1. vacancy of W beside O on Se's site in free-standing monolayer 2H-WSe2: HSE06 (remark: the spin is unsure; such sites, shapes and spins missed their lab check) overall spin moment when the charge is 0 2 Bohr magnetons, overall spin moment when the charge is -2 0.0 Bohr magnetons
2. amorphous form of Ga₂O₃, Ga atom (neighbours O at 1.84, 1.84, 1.86 and 1.90 Å; nearest metal Ga at 3.16 Å; 4.13 Å from the defect) at an O vacancy (charge +1; the missing O was bonded to 4 Ga; nearest metals Ga at 1.7 Å, Ga at 2.1 Å, Ga at 2.2 Å, Ga at 2.3 Å and Ga at 3.3 Å): r2SCAN (remark: not checked against measurements; a learned potential made the glass; this method's Ga and In couplings were 30 to 70% too small in two measured radicals; the isotropic part lacks core polarization; this form is never the stable one in HSE06) isotropic average Tr(A)/3 of the ⁶⁹Ga hyperfine tensor 119 MHz, smallest-magnitude ⁶⁹Ga A-tensor principal value 115 MHz, intermediate-magnitude ⁶⁹Ga A-tensor principal component 116 MHz, largest-magnitude ⁶⁹Ga A-tensor principal component 127 MHz
3. polar orthorhombic (Pca21) ZrO₂ with La on 6.25% of the cation sites and compensating vacancies on 1.56% of the O sites, stress-free, one quasi-random Zr30La2O63 cell, uniform polarization reversal with the polar and spacer layers swapping roles: r2SCAN+rVV10 anion switching displacement relative to the cations (mean) 0.505 Å, effective charge per anion over the polarisation reversal path -1.96 e
4. Zn-substituted m-phase ZrO₂ (P21/c) with a Zn cation fraction of 3.12% and a compensating O-vacancy fraction of 1.56%, stress-free, one quasi-random Zr31ZnO63 cell: LDA (remark: not checked against measurements) average high-frequency dielectric constant ε∞ 5.25
5. Al (Fm3̄m), Zn substituting for Al at an intrinsic stacking fault (ISF) on (111): RPBE on rescaled r2SCAN geometries (VASP) (remark: not checked against measurements) ΔE_seg (site adjacent to the fault plane, nearest position, negative = segregation favored) 0.005 eV, ΔE_seg (most favorable site near the fault, negative = segregation favored) -0.009 eV
6. monoclinic HfO₂ (P2₁/c), complex formed by N at an interstitial site and N at an interstitial site, charge +1, spin 1/2, about C1 symmetry, nucleus: N with 1 N at 1.31 Å, 1 O at 1.44 Å and 3 Hf at 2.31 to 2.64 Å, part of the defect, 1.31 Å from the atom with the most spin: HSE06 (remark: this charge is never the stable one) a_iso(¹⁴N) 21.3 MHz, ¹⁴N dipolar HFCC A_dip (A∥ = A_iso + 2A_dip) 17.5 MHz, ¹⁴N nuclear quadrupole coupling constant 5.67 MHz, electric field gradient asymmetry parameter 0.45, site spin magnetisation (Voronoi-cell integration) 0.285 electrons, Ns↑ − Ns↓ in the atom's PAW sphere 0.010 electrons
7. gas-phase transition structure for the formation of Si(CH₃)₃(OSiF(OSiH₃)₂) and HCl from SiCl(CH₃)₃ and SiF(OH)(OSiH₃)₂, singlet path; second reactant: a molecular model of a silanol beside a fluoride; surface modeled: silica: ωB97X-D3(BJ) d(Si–Cl) of the breaking bond 2.37 Å, MBO of the breaking Si–Cl bond 0.71, d(H–O) of the breaking bond 0.99 Å, MBO of the breaking H–O bond 0.80, d(Si–O) of the forming bond 2.05 Å, Mayer bond order of the forming Si-O bond 0.47
8. α-cristobalite SiO2(101) with 4.9 single silanols per nm², etch step (*O)3SiBr + HF(g) + H2O(g) → (*O)3SiF + HBr(g) + H2O(g) (HF replacing Br, with H2O as the proton's relay), 1.63 nm² cell: HSE06-D3(BJ)//r2SCAN+rVV10 (remark: r2SCAN+rVV10 missed its lab check on barriers; a higher saddle may lie on the way; a lower path may exist; the saddle covers only part of the step) ΔE‡ relative to the adsorbed reactants 1.46 eV, ETS (relative to separated reactants) 0.14 eV, reverse barrier from an intermediate 1.48 eV
9. amorphous mixed oxide of indium, gallium and zinc in the atomic proportions 4:2:3, O atom (bonded to 3 In; 3.98 Å from the defect) at interstitial H (charge -1; as H on metal; nearest metals Zn at 1.8 Å, In at 1.9 Å, Zn at 3.0 Å, Zn at 3.1 Å and In at 3.2 Å): r2SCAN (remark: such values missed their lab check; a learned potential made the glass; usually not the lowest form at this charge) NQCC C_Q for ¹⁷O 5.11 MHz, quadrupolar asymmetry parameter ηQ 0.76
10. gas-phase reaction HfEt2 → HfEt + Et: a collision-limit estimate on ωB97M(2)//PBE0-D3(BJ) (remark: not checked against measurements) upper bound on log10(k∞/s⁻¹) at 200 °C -12.3, upper bound on log10(k∞/s⁻¹) at 300 °C -6.8, upper bound on log10(k∞/s⁻¹) at 400 °C -3.0
11. uncovered (110) face of molybdenum, surface Mo atom (bonded to 10 Mo, and to 2 C of the adsorbate; 0.1 Å above the adsorbate-free surface's top heavy atom; one of 2 alike) beside intact adsorbed HfCp2Me2, coverage 0.89 per nm²: r2SCAN ΔSCF on r2SCAN+rVV10 geometries (remark: its lab check passed, but had no case like this; partly dissociated, with a bond stretched by over 18%; at best metastable, as a reacted form is lower) Mo 3d5/2 binding energy (referenced to the Fermi level, calibrated to one measured line) 227.87 eV, Mo 3d5/2 CLS relative to the substrate component -0.02 eV, initial-state contribution to the Mo 3d5/2 core-level shift relative to the substrate peak 0.08 eV, Mo 3d5/2 final-state shift vs. the substrate line -0.10 eV
12. an isolated pair of neutral As and Hg atoms, lowest electronic state found, relative to the separate atoms: scalar-relativistic ωB97M-V (remark: not checked against measurements) interaction energy at a separation of 1.4 Å 36.25 eV, interaction energy at a separation of 1.5 Å 23.40 eV, interaction energy at a separation of 1.6 Å 15.07 eV, interaction energy at a separation of 1.8 Å 6.128 eV, interaction energy at a separation of 2 Å 2.424 eV, interaction energy at a separation of 2.2 Å 1.024 eV
13. SiO2 on Si(001) (model 2), O atom (bonded to 2 Si at 1.69 Å with an angle of 139°; 2.0 Å into the Si from the interface) in a stack: PBEsol ΔSCF on HSE06 geometries (remark: atoms' shifts narrowly missed their lab check; one small model of the interface; includes this model's interface dipole) core-level shift (CLS) of O 1s from its mean binding energy at interior sites of the amorphous SiO₂ -1.48 eV, initial-state component of the oxygen 1s chemical shift from the mean peak position inside the amorphous SiO₂ 0.27 eV, O 1s final-state shift vs. the mean BE inside the a-SiO₂ layer -1.75 eV
14. gaseous TaCl5(OH2)⁺, doublet, cation of: aquapentachlorotantalum: ωB97X-D3(BJ) maximum Cl–Ta–O valence angle 175 deg
15. gas-phase dissociation GeCp(OH) → Ge(OH) + Cp: ωB97M-V//ωB97X-D3(BJ) (remark: not checked against measurements) bond dissociation energy at 0 K 2.77 eV
16. reaction Al(CH₃)₃F* + RuF₄* → Al(CH₃)₂F* + Ru(CH₃)F₄* on the Al-terminated RuAl(100) surface: harmonic transition-state theory on rev-vdW-DF2 (remark: this method missed its lab check on barriers; the barrier may be too low, as DFT didn't follow the whole path; only an estimate, as no saddle converged) base-10 logarithm of the per-site forward rate constant in s⁻¹ at 200 °C and unit coverages 1.6, base-10 logarithm of the per-site forward rate constant in s⁻¹ at 300 °C and unit coverages 3.7, base-10 logarithm of the per-site forward rate constant in s⁻¹ at 400 °C and unit coverages 5.1, lg(k_rev/s⁻¹) at 300 °C, site-normalised, unit coverages 3.8
17. SnO2 (P42/mnm) with Sb on 4.17% of the Sn sites (1.1×10²¹ cm⁻³), periodic array of neutral dopants, at the undoped r2SCAN lattice, no spin-orbit coupling: TASK on r2SCAN geometries (remark: not checked against measurements) zone-folding-corrected Fermi velocity ratio vF(doped)/vF(undoped band) 1.01, unfolded spectral weight at the Fermi level 90 %, Sb-derived fraction of the band at the Fermi level EF 9.7 %, replaced-atom character of the undoped band at the Fermi surface 2.3 %
18. tetragonal (P42/nmc) Hf0.5Zr0.5O2 with Ce on 6.25% of the cation sites, clamped to the polar phase's (001) plane at -1% biaxial strain, in its own lowest orientation, one quasi-random Hf15Zr15Ce2O64 cell: PBEsol (remark: not checked against measurements) shortest lattice parameter of the pseudocubic cell 5.011 Å, intermediate-length cell edge in the pseudocubic setting 5.098 Å, pseudocubic long-axis length 5.208 Å
19. the gas-phase dissociative ionization e⁻ + SnHMe → SnH⁺ + CH3 + 2 e⁻: ωB97M-V//ωB97X-D3(BJ) (remark: not checked against measurements) thermochemical threshold at 0 K 9.58 eV
20. inward diffusion of H at the Cu(100) surface, 1.7 H atoms/nm², from its most stable site up to 2.15 Å deep to that 2.15 to 4.3 Å deep, no tunneling: r2SCAN+rVV10 + harmonic transition-state theory on rescaled rev-vdW-DF2 geometries and vibrations log10 of the rate coefficient in 1/s at 200 °C 9.5, log10 of the rate coefficient in 1/s at 300 °C 10.1, log10 of the rate coefficient in 1/s at 400 °C 10.5
21. gas-phase DEA process e⁻ + Se(OH) → Se + OH⁻: ωB97M-V//ωB97X-D3(BJ) (remark: not checked against measurements) thermochemical threshold at 0 K 1.11 eV
22. uncovered (110) face of tungsten, C atom (in C4H4; bonded to H and 2 C, and to 2 W of the surface) of reacted thiophene (split into C4H4 (on W) and S (on W)), coverage 0.88 per nm²: PBEsol ΔSCF on r2SCAN+rVV10 geometries (remark: its lab check passed, but had no case like this; other products may be lower) C 1s binding energy (referenced to the Fermi level, calibrated to one measured line) 284.45 eV
23. Gd-substituted m-phase Hf₀.₅Zr₀.₅O₂ (P21/c) with a Gd cation fraction of 6.25% and a compensating O-vacancy fraction of 1.56%, clamped to the polar phase's (001) plane at +1% biaxial strain, in its own lowest orientation, one quasi-random Hf15Zr15Gd2O63 cell: r2SCAN (remark: not checked against measurements) εr^S (static, mean) 19.3, static relative permittivity perpendicular to the film plane, strain held fixed, long axis along the normal and twofold axis lying in the plane 16.5, average high-frequency dielectric constant ε∞ 4.65, lowest principal static dielectric constant at constant strain 16.2, ε2^S (static, ε1^S ≤ ε2^S ≤ ε3^S, principal values) 20.7, greatest principal value of the static relative permittivity tensor at zero strain change 21.2
24. cleavage of the Si–N bond of the silicon nitride cluster model Si(NH₂)₃-N(SiH₃)₂ by HF in aqueous solution, 3 further explicit waters, etchant at 1 mol/L, an alternative to the lowest path found, associative path: ωB97M-V/C-PCM//B3LYP-D4 (remark: this method missed its lab check; ωB97M-V's Si-N barriers are far below those from measured etch rates) effective activation Gibbs energy at 25 °C (maximum rise above the lowest preceding minimum, reactants included) 81.2 kJ/mol